Computed values

HSE06 on r2SCAN geometries run on amorphous In-Ga-Zn-O (In:Ga:Zn = 2:3:1), H atom (neighbours Ga at 1.62 Å (which has 3 O), Ga at 2.16 Å (5 O); nearest O at 2.55 and 2.60 Å) at an O vacancy holding one H (charge +1; as H on metal; the missing O was bonded to 2 In and 2 Ga; nearest metals Ga at 1.9 Å, Ga at 2.2 Å, In at 2.4 Å, In at 2.4 Å and Zn at 3.5 Å) (remark: such values missed their lab check, which had only other elements; a learned potential made the glass) finished: quadrupole coupling C_Q of ²H = 0.070 MHz, field-gradient asymmetry η = 0.03
LAK on r2SCAN geometries run on amorphous In-Ga-Zn-O (In:Ga:Zn = 2:1:2), H atom (neighbours Zn at 1.65 Å (which has 3 O), Zn at 1.69 Å (3 O); nearest O at 2.43 and 2.76 Å) at an O vacancy holding one H (charge -1; as H on metal; the missing O was bonded to 2 In and 2 Zn; nearest metals In at 2.0 Å, Zn at 2.0 Å, In at 2.1 Å, Zn at 2.3 Å and Ga at 3.4 Å) (remark: such values missed their lab check, which had only other elements; a learned potential made the glass; it may ionize in a larger cell; metals trap two of the electrons, and in HSE06 such forms are almost never as stable as charge +1) finished: quadrupole coupling C_Q of ²H = 0.073 MHz, field-gradient asymmetry η = 0.24
DFT-r2SCAN run on In-Zn-O in the amorphous phase (In:Zn at. ratio 1:5), H atom (of a hydroxyl; nearest O at 0.996 and 1.71 Å; its O has Zn at 1.98 Å (which has 3 O), Zn at 2.01 Å (5 O), Zn at 2.08 Å (4 O)) at interstitial H (charge -1; as a hydroxyl; nearest metals Zn at 2.4 Å, Zn at 2.4 Å, Zn at 2.4 Å, Zn at 2.6 Å and Zn at 2.7 Å) (remark: such values missed their lab check, which had only other elements; a learned potential made the glass; metals trap two of the electrons, and in HSE06 such forms are almost never as stable as charge +1; includes a lasting rearrangement of the glass) finished: quadrupole coupling C_Q of ²H = 0.197 MHz, field-gradient asymmetry η = 0.02
LAK on r2SCAN geometries run on amorphous In-Ga-Zn-O (In:Ga:Zn = 1:4:1), H atom (neighbours In at 1.75 Å (which has 5 O); nearest O at 2.40 and 2.48 Å) at interstitial H (charge -1; as H on metal; nearest metals In at 1.7 Å, Ga at 2.6 Å, In at 2.7 Å, Ga at 2.8 Å and Zn at 2.8 Å) (remark: such values missed their lab check, which had only other elements; a learned potential made the glass; usually not the lowest form at this charge) finished: quadrupole coupling C_Q of ²H = 0.061 MHz, field-gradient asymmetry η = 0.10
LAK on r2SCAN geometries run on In-Ga-O in the amorphous phase (In:Ga at. ratio 2:1), H atom (of a hydroxyl; nearest O at 0.982 and 1.81 Å; its O has In at 2.24 Å (which has 5 O), In at 2.29 Å (6 O), In at 2.37 Å (6 O)) at interstitial H (charge -1; as a hydroxyl; nearest metals In at 2.4 Å, In at 2.5 Å, In at 2.5 Å, In at 2.9 Å and Ga at 3.2 Å) (remark: such values missed their lab check, which had only other elements; a learned potential made the glass; it may ionize in a larger cell; metals trap two of the electrons, and in HSE06 such forms are almost never as stable as charge +1; includes a lasting rearrangement of the glass) finished: quadrupole coupling C_Q of ²H = 0.243 MHz, field-gradient asymmetry η = 0.05
LAK on r2SCAN geometries run on amorphous In-Ga-Zn oxide (In:Ga:Zn = 5:1:3), H atom (neighbours Zn at 1.66 Å (which has 3 O), Zn at 1.73 Å (3 O); nearest O at 2.51 and 2.57 Å; H at 2.29 Å) at an O vacancy holding two H (charge 0; as two H on metals; the missing O was bonded to 2 In and 2 Zn; nearest metals In at 2.1 Å, Zn at 2.3 Å, In at 2.4 Å, Zn at 2.6 Å and Zn at 3.7 Å) (remark: such values missed their lab check, which had only other elements; a learned potential made the glass; the sign means little, as η is near 1) finished: quadrupole coupling C_Q of ²H = 0.044 MHz, field-gradient asymmetry η = 0.96
LAK on r2SCAN geometries run on In-Ga-O in the amorphous phase (In:Ga at. ratio 1:5), H atom (of a hydroxyl; nearest O at 0.972 and 2.16 Å; its O has Ga at 1.90 Å (which has 4 O), In at 2.27 Å (6 O), In at 2.35 Å (6 O)) at interstitial H (charge +1; as a hydroxyl; nearest metals Ga at 2.3 Å, In at 2.6 Å, Ga at 2.7 Å, In at 2.9 Å and In at 2.9 Å) (remark: such values missed their lab check, which had only other elements; a learned potential made the glass) finished: quadrupole coupling C_Q of ²H = 0.275 MHz, field-gradient asymmetry η = 0.08
HSE06 on r2SCAN geometries run on amorphous In-Ga-Zn-O (In:Ga:Zn = 1:3:6), H atom (of a hydroxyl; nearest O at 1.018 and 1.53 Å; its O has Ga at 1.86 Å (which has 4 O), Zn at 1.97 Å (4 O)) at interstitial H (charge +1; as a hydroxyl; nearest metals Ga at 2.2 Å, Zn at 2.3 Å, Zn at 2.3 Å, Zn at 2.7 Å and Zn at 2.8 Å) (remark: such values missed their lab check, which had only other elements; a learned potential made the glass; includes a lasting rearrangement of the glass) finished: quadrupole coupling C_Q of ²H = 0.150 MHz, field-gradient asymmetry η = 0.22
HSE06 on r2SCAN geometries run on amorphous In-Ga-Zn-O (In:Ga:Zn = 2:1:3), H atom (of a hydroxyl; nearest O at 1.015 and 1.52 Å; its O has Ga at 1.83 Å (which has 4 O), Zn at 2.11 Å (5 O), In at 2.47 Å (4 O)) at interstitial H (charge -1; as a hydroxyl; nearest metals Ga at 2.3 Å, Zn at 2.6 Å, Ga at 2.6 Å, In at 2.8 Å and In at 2.8 Å) (remark: such values missed their lab check, which had only other elements; a learned potential made the glass; metals trap two of the electrons, and in HSE06 such forms are almost never as stable as charge +1; includes a lasting rearrangement of the glass) finished: quadrupole coupling C_Q of ²H = 0.156 MHz, field-gradient asymmetry η = 0.12
LAK on r2SCAN geometries run on amorphous In-Ga-Zn-O (In:Ga:Zn = 4:1:1), H atom (neighbours In at 1.72 Å (which has 5 O); nearest O at 2.35 and 2.82 Å) at an O vacancy with one H 3.2 Å away (charge -1; as H on metal; the missing O was bonded to 2 In, 1 Ga and 1 Zn; the metals nearest to the vacant site are Ga at 1.5 Å, In at 1.9 Å, In at 2.1 Å, Ga at 3.7 Å and In at 3.8 Å) (remark: such values missed their lab check, which had only other elements; a learned potential made the glass; it may ionize in a larger cell; metals trap two of the electrons, and in HSE06 such forms are almost never as stable as charge +1; includes a lasting rearrangement of the glass) finished: quadrupole coupling C_Q of ²H = 0.069 MHz, field-gradient asymmetry η = 0.02
DFT-r2SCAN run on Ga-Zn-O in the amorphous phase (Ga:Zn at. ratio 2:1), H atom (neighbours Zn at 1.69 Å (which has 3 O), Ga at 1.75 Å (4 O); nearest O at 2.48 and 2.64 Å) at an O vacancy holding one H (charge -1; as H on metal; the missing O was bonded to 2 Ga and 2 Zn; nearest metals Ga at 1.8 Å, Zn at 2.1 Å, Zn at 2.1 Å, Ga at 2.4 Å and Ga at 3.3 Å) (remark: such values missed their lab check, which had only other elements; a learned potential made the glass; metals trap two of the electrons; includes a lasting rearrangement of the glass) finished: quadrupole coupling C_Q of ²H = 0.070 MHz, field-gradient asymmetry η = 0.23
DFT-r2SCAN run on amorphous In-Ga-Zn oxide (In:Ga:Zn = 4:2:3), H atom (neighbours Zn at 1.61 Å (which has 4 O), In at 2.05 Å (5 O); nearest O at 2.49 and 2.54 Å) at an O vacancy with one H 3.5 Å away (charge -1; as H on metal; the missing O was bonded to 3 In and 1 Zn; the metals nearest to the vacant site are In at 1.9 Å, In at 2.2 Å, In at 2.2 Å, In at 2.4 Å and Zn at 2.9 Å) (remark: such values missed their lab check, which had only other elements; a learned potential made the glass; it may ionize in a larger cell; metals trap two of the electrons, and in HSE06 such forms are almost never as stable as charge +1) finished: quadrupole coupling C_Q of ²H = 0.064 MHz, field-gradient asymmetry η = 0.11
LAK on r2SCAN geometries run on In-Ga-O in the amorphous phase (In:Ga at. ratio 1:2), H atom (neighbours Ga at 1.55 Å (which has 4 O); nearest O at 2.75 and 2.82 Å; H at 2.13 Å) at an O vacancy holding two H (charge +2; as one H on metal and a hydroxyl; the missing O was bonded to 2 In and 1 Ga; nearest metals Ga at 1.9 Å, In at 2.7 Å, Ga at 3.0 Å, Ga at 3.2 Å and In at 3.4 Å) (remark: such values missed their lab check, which had only other elements; a learned potential made the glass) finished: quadrupole coupling C_Q of ²H = 0.078 MHz, field-gradient asymmetry η = 0.04
DFT-r2SCAN run on Ga-Zn-O in the amorphous phase (Ga:Zn at. ratio 5:1), H atom (neighbours Ga at 1.55 Å (which has 3 O); nearest O at 2.47 and 2.66 Å) at an O vacancy holding one H (charge +1; as H on metal; the missing O was bonded to 3 Ga; nearest metals Ga at 1.8 Å, Ga at 2.1 Å, Ga at 2.9 Å, Ga at 3.1 Å and Ga at 3.7 Å) (remark: such values missed their lab check, which had only other elements; a learned potential made the glass; includes a lasting rearrangement of the glass) finished: quadrupole coupling C_Q of ²H = 0.075 MHz, field-gradient asymmetry η = 0.06
DFT-r2SCAN run on amorphous Ga-Zn oxide (Ga:Zn = 1:2), H atom (neighbours Zn at 1.68 Å (which has 3 O), Zn at 1.72 Å (3 O); nearest O at 2.94 and 2.94 Å) at an O vacancy holding one H (charge +1; as H on metal; the missing O was bonded to 1 Ga and 3 Zn; nearest metals Zn at 1.7 Å, Zn at 2.3 Å, Zn at 2.5 Å, Zn at 2.6 Å and Ga at 3.3 Å) (remark: such values missed their lab check, which had only other elements; a learned potential made the glass; includes a lasting rearrangement of the glass) finished: quadrupole coupling C_Q of ²H = 0.065 MHz, field-gradient asymmetry η = 0.26
HSE06 on r2SCAN geometries run on amorphous In-Ga-Zn oxide (In:Ga:Zn = 3:2:1), H atom (neighbours Ga at 1.73 Å (which has 5 O), Ga at 1.92 Å (4 O); nearest O at 2.37 and 2.50 Å) at interstitial H (charge -1; as H on metal; nearest metals Ga at 1.7 Å, Ga at 1.9 Å, Ga at 2.8 Å, Ga at 2.9 Å and In at 3.3 Å) (remark: such values missed their lab check, which had only other elements; a learned potential made the glass; usually not the lowest form at this charge) finished: quadrupole coupling C_Q of ²H = 0.067 MHz, field-gradient asymmetry η = 0.06
DFT-r2SCAN run on a-Ga₂O₃, H atom (of a hydroxyl; nearest O at 0.991 and 1.68 Å; its O has Ga at 1.86 Å (which has 4 O), Ga at 1.91 Å (5 O)) at interstitial H (charge -1; as a hydroxyl; nearest metals Ga at 2.5 Å, Ga at 2.5 Å, Ga at 2.7 Å, Ga at 3.2 Å and Ga at 3.2 Å) (remark: such values missed their lab check, which had only other elements; a learned potential made the glass; metals trap two of the electrons) finished: quadrupole coupling C_Q of ²H = 0.211 MHz, field-gradient asymmetry η = 0.10
HSE06 on r2SCAN geometries run on amorphous In2O3, H atom (of a hydroxyl; nearest O at 0.967 and 2.27 Å; its O has In at 2.23 Å (which has 7 O), In at 2.24 Å (6 O), In at 2.52 Å (5 O)) at interstitial H (charge -1; as a hydroxyl; nearest metals In at 2.5 Å, In at 2.7 Å, In at 2.9 Å, In at 2.9 Å and In at 3.1 Å) (remark: such values missed their lab check, which had only other elements; a learned potential made the glass; the structure isn't a minimum in HSE06; it may ionize in a larger cell; metals trap two of the electrons, and in HSE06 such forms are almost never as stable as charge +1) finished: quadrupole coupling C_Q of ²H = 0.305 MHz, field-gradient asymmetry η = 0.03
HSE06 on r2SCAN geometries run on amorphous In-Zn oxide (In:Zn = 1:1), H atom (of a hydroxyl; nearest O at 1.013 and 1.52 Å; its O has In at 2.08 Å (which has 5 O), In at 2.32 Å (6 O), In at 2.39 Å (6 O)) at interstitial H (charge +1; as a hydroxyl; nearest metals Zn at 2.5 Å, In at 2.6 Å, In at 2.6 Å, In at 2.7 Å and In at 3.1 Å) (remark: such values missed their lab check, which had only other elements; a learned potential made the glass; includes a lasting rearrangement of the glass) finished: quadrupole coupling C_Q of ²H = 0.160 MHz, field-gradient asymmetry η = 0.10
HSE06 on r2SCAN geometries run on Ga-Zn-O in the amorphous phase (Ga:Zn at. ratio 1:1), H atom (of a hydroxyl; nearest O at 0.974 and 2.05 Å; its O has Zn at 1.96 Å (which has 4 O), Ga at 2.11 Å (5 O), Zn at 2.27 Å (5 O)) at interstitial H (charge -1; as a hydroxyl; nearest metals Zn at 2.4 Å, Zn at 2.5 Å, Ga at 2.6 Å, Ga at 2.8 Å and Zn at 3.0 Å) (remark: such values missed their lab check, which had only other elements; a learned potential made the glass; metals trap two of the electrons; includes a lasting rearrangement of the glass) finished: quadrupole coupling C_Q of ²H = 0.271 MHz, field-gradient asymmetry η = 0.03
DFT-r2SCAN run on Ga-Zn-O in the amorphous phase (Ga:Zn at. ratio 1:5), H atom (neighbours Zn at 1.69 Å (which has 3 O), Zn at 1.88 Å (4 O); nearest O at 2.58 and 2.71 Å) at an O vacancy with one H 2.8 Å away (charge -1; as H on metal; the missing O was bonded to 1 Ga and 2 Zn; the metals nearest to the vacant site are Zn at 1.5 Å, Ga at 1.6 Å, Zn at 1.9 Å, Zn at 3.2 Å and Zn at 3.5 Å) (remark: such values missed their lab check, which had only other elements; a learned potential made the glass; metals trap two of the electrons, and in HSE06 such forms are almost never as stable as charge +1) finished: quadrupole coupling C_Q of ²H = 0.039 MHz, field-gradient asymmetry η = 0.73
HSE06 on r2SCAN geometries run on a-InGaZnO₄, H atom (neighbours Zn at 1.61 Å (which has 3 O), Ga at 1.90 Å (5 O); nearest O at 2.55 and 2.55 Å) at an O vacancy with one H 2.2 Å away (charge -1; as H on metal; the missing O was bonded to 1 In, 1 Ga and 1 Zn; the metals nearest to the vacant site are In at 1.6 Å, Ga at 1.7 Å, Zn at 2.5 Å, Zn at 2.7 Å and Ga at 3.7 Å) (remark: such values missed their lab check, which had only other elements; a learned potential made the glass; metals trap two of the electrons, and in HSE06 such forms are almost never as stable as charge +1) finished: quadrupole coupling C_Q of ²H = 0.063 MHz, field-gradient asymmetry η = 0.33
HSE06 on r2SCAN geometries run on In-Zn-O in the amorphous phase (In:Zn at. ratio 1:3), H atom (of a hydroxyl; nearest O at 0.977 and 1.96 Å; its O has Zn at 2.03 Å (which has 5 O), In at 2.23 Å (5 O)) at two interstitial H from a split H2 (charge 0; as one H on metal and a hydroxyl; the metals nearest to either H are Zn at 1.6 Å, Zn at 1.7 Å, Zn at 2.5 Å, Zn at 2.5 Å and In at 2.7 Å) (remark: such values missed their lab check, which had only other elements; a learned potential made the glass; includes a lasting rearrangement of the glass) finished: quadrupole coupling C_Q of ²H = 0.262 MHz, field-gradient asymmetry η = 0.01
DFT-r2SCAN run on amorphous In-Ga-Zn-O (In:Ga:Zn = 1:1:2), H atom (neighbours Zn at 1.66 Å (which has 3 O), Zn at 1.81 Å (3 O); nearest O at 2.61 and 2.87 Å) at an O vacancy holding one H (charge +1; as H on metal; the missing O was bonded to 1 In and 2 Zn; nearest metals Zn at 1.9 Å, Zn at 1.9 Å, In at 2.8 Å, Ga at 3.2 Å and Ga at 3.4 Å) (remark: such values missed their lab check, which had only other elements; a learned potential made the glass; the sign means little, as η is near 1) finished: quadrupole coupling C_Q of ²H = 0.038 MHz, field-gradient asymmetry η = 0.90